| Compound | Symmetry | System | Method | Remark | Result | lab value |
|---|---|---|---|---|---|---|
| Hf8RuTe6 | Pmmn | - | DFT (r2SCAN) | - | formation energy of the most stable exchange antisite pair 2.15 eV | - |
| FeGe<sub>2</sub>Mn<sub>3</sub> | Ibam, orthorhombic | - | DFT (r2SCAN) | - | bulk modulus B 93 GPa | - |
| O<sub>3</sub>SrTi | P6<sub>3</sub>/mmc, hexagonal | - | hybrid DFT (HSE06) | - | calculated smallest valence-to-conduction band separation at the same k-point 3.34 eV; calculated band gap including spin-orbit coupling 3.34 eV | O3SrTi (cubic perovskite, Pm-3m): smallest direct gap 3.75 eV; O3SrTi (perovskite): band gap 3.2 eV (approximate value) |
| AgBiTe | C2/m, monoclinic | (20-1) face | r²SCAN+rVV10 | perhaps lowered by a distortion | surface energy per unit area 0.33 J/m2 | - |